First-principles data

Crystal & Space group & System & Method & Remark & Result \\
\hline
Ti₃PtS₈ & R3̄m & conduction-band electrons & HSE06+SOC & - & thermopower at 900 K for a doping level of 1e+18 cm⁻³ -93 μV K⁻¹; thermopower at 900 K for a doping level of 1e+19 cm⁻³ -492 μV K⁻¹; thermopower at 900 K for a doping level of 1e+20 cm⁻³ -339 μV K⁻¹; thermopower at 900 K for a doping level of 1e+21 cm⁻³ -178 μV K⁻¹ \\
Ba₃Te₂Se & Immm & holes in the valence band & r²SCAN+SOC & - & thermopower at 900 K for a doping level of 1e+18 cm⁻³ 675 μV K⁻¹; thermopower at 900 K for a doping level of 1e+19 cm⁻³ 478 μV K⁻¹; thermopower at 900 K for a doping level of 1e+20 cm⁻³ 286 μV K⁻¹; thermopower at 900 K for a doping level of 1e+21 cm⁻³ 125 μV K⁻¹ \\
Mg2TiSnO6 & R3 & holes & r²SCAN+SOC & - & thermopower at 900 K for a doping level of 1e+18 cm⁻³ 910 μV K⁻¹; thermopower at 900 K for a doping level of 1e+19 cm⁻³ 712 μV K⁻¹; thermopower at 900 K for a doping level of 1e+20 cm⁻³ 513 μV K⁻¹; thermopower at 900 K for a doping level of 1e+21 cm⁻³ 315 μV K⁻¹ \\
Sn₂ZrSe₄ & Pbam & conduction-band electrons & HSE06+SOC & - & thermopower at 900 K for a doping level of 1e+18 cm⁻³ -510 μV K⁻¹; thermopower at 900 K for a doping level of 1e+19 cm⁻³ -497 μV K⁻¹; thermopower at 900 K for a doping level of 1e+20 cm⁻³ -301 μV K⁻¹; thermopower at 900 K for a doping level of 1e+21 cm⁻³ -104 μV K⁻¹ \\
Cd2P2O7 & P-1 & electrons & r²SCAN+SOC & - & thermopower at 900 K for a doping level of 1e+18 cm⁻³ -530 μV K⁻¹; thermopower at 900 K for a doping level of 1e+19 cm⁻³ -334 μV K⁻¹; thermopower at 900 K for a doping level of 1e+20 cm⁻³ -152 μV K⁻¹ \\
InMg₂CuSe₄ & Cm & holes in the valence band & HSE06+SOC & - & thermopower at 900 K for a doping level of 1e+18 cm⁻³ 647 μV K⁻¹; thermopower at 900 K for a doping level of 1e+19 cm⁻³ 503 μV K⁻¹; thermopower at 900 K for a doping level of 1e+20 cm⁻³ 308 μV K⁻¹; thermopower at 900 K for a doping level of 1e+21 cm⁻³ 130 μV K⁻¹ \\
Ca₂VO₇As & Cm & conduction-band electrons & r²SCAN+SOC & The electrons are so heavy that they may hop rather than move in bands, which the calculation assumes & thermopower at 900 K for a doping level of 1e+18 cm⁻³ -866 μV K⁻¹; thermopower at 900 K for a doping level of 1e+19 cm⁻³ -667 μV K⁻¹; thermopower at 900 K for a doping level of 1e+20 cm⁻³ -469 μV K⁻¹; thermopower at 900 K for a doping level of 1e+21 cm⁻³ -268 μV K⁻¹ \\
CaBO₃H & P2₁/c & conduction-band electrons & r²SCAN+SOC & - & thermopower at 900 K for a doping level of 1e+18 cm⁻³ -555 μV K⁻¹; thermopower at 900 K for a doping level of 1e+19 cm⁻³ -358 μV K⁻¹; thermopower at 900 K for a doping level of 1e+20 cm⁻³ -174 μV K⁻¹ \\
TlHgCl3 & Pnma & electrons & HSE06+SOC & - & thermopower at 900 K for a doping level of 1e+18 cm⁻³ -668 μV K⁻¹; thermopower at 900 K for a doping level of 1e+19 cm⁻³ -470 μV K⁻¹; thermopower at 900 K for a doping level of 1e+20 cm⁻³ -273 μV K⁻¹; thermopower at 900 K for a doping level of 1e+21 cm⁻³ -90 μV K⁻¹ \\
BaTe₃O₈ & C2/c & holes in the valence band & HSE06+SOC & - & thermopower at 900 K for a doping level of 1e+18 cm⁻³ 765 μV K⁻¹; thermopower at 900 K for a doping level of 1e+19 cm⁻³ 567 μV K⁻¹; thermopower at 900 K for a doping level of 1e+20 cm⁻³ 368 μV K⁻¹; thermopower at 900 K for a doping level of 1e+21 cm⁻³ 170 μV K⁻¹ \\
ordered Ba₀.₂Sr₀.₈Te & I4/mmm & conduction-band electrons & HSE06+SOC & - & thermopower at 900 K for a doping level of 1e+18 cm⁻³ -601 μV K⁻¹; thermopower at 900 K for a doping level of 1e+19 cm⁻³ -404 μV K⁻¹; thermopower at 900 K for a doping level of 1e+20 cm⁻³ -215 μV K⁻¹; thermopower at 900 K for a doping level of 1e+21 cm⁻³ -69 μV K⁻¹ \\
SnHgAg₂Se₄ & Pmn2₁ & conduction-band electrons & r²SCAN+SOC & The undoped crystal's own electrons and holes change the coefficient by 10 μV/K or more up to 10¹⁸ per cm³ at 300 K, up to 10¹⁹ at 600 K and up to 10¹⁹ at 900 K, and the second set's often at heavier doping and lower temperature too. Those values hang on the gap, and on giving electrons and holes the same relaxation time. r2SCAN usually makes a gap too narrow. HSE06 gives these bands a gap of 0.41 eV & thermopower at 900 K for a doping level of 1e+18 cm⁻³ -61 μV K⁻¹; thermopower at 900 K for a doping level of 1e+19 cm⁻³ -79 μV K⁻¹ \\
AlGaTe₃ & Cc & conduction-band electrons & HSE06+SOC & - & thermopower at 900 K for a doping level of 1e+18 cm⁻³ -550 μV K⁻¹; thermopower at 900 K for a doping level of 1e+19 cm⁻³ -355 μV K⁻¹; thermopower at 900 K for a doping level of 1e+20 cm⁻³ -180 μV K⁻¹; thermopower at 900 K for a doping level of 1e+21 cm⁻³ -86 μV K⁻¹ \\
SnKSb & P6₃mc & conduction-band electrons & r²SCAN+SOC & The undoped crystal's own electrons and holes change the coefficient by 10 μV/K or more up to 10¹⁸ per cm³ at 600 K and up to 10¹⁹ at 900 K, and the second set's often at heavier doping and lower temperature too. Those values hang on the gap, and on giving electrons and holes the same relaxation time. r2SCAN usually makes a gap too narrow. HSE06 gives these bands a gap of 0.64 eV & thermopower at 900 K for a doping level of 1e+18 cm⁻³ -193 μV K⁻¹; thermopower at 900 K for a doping level of 1e+19 cm⁻³ -389 μV K⁻¹; thermopower at 900 K for a doping level of 1e+20 cm⁻³ -258 μV K⁻¹; thermopower at 900 K for a doping level of 1e+21 cm⁻³ -102 μV K⁻¹ \\
CsLiSO3·2H2O & Cm & electrons & HSE06+SOC & - & thermopower at 900 K for a doping level of 1e+18 cm⁻³ -708 μV K⁻¹; thermopower at 900 K for a doping level of 1e+19 cm⁻³ -510 μV K⁻¹; thermopower at 900 K for a doping level of 1e+20 cm⁻³ -314 μV K⁻¹; thermopower at 900 K for a doping level of 1e+21 cm⁻³ -132 μV K⁻¹ \\
CdCN₃H₆Br₃ & C2/c & conduction-band electrons & HSE06+SOC & - & thermopower at 900 K for a doping level of 1e+18 cm⁻³ -539 μV K⁻¹; thermopower at 900 K for a doping level of 1e+19 cm⁻³ -342 μV K⁻¹; thermopower at 900 K for a doping level of 1e+20 cm⁻³ -160 μV K⁻¹ \\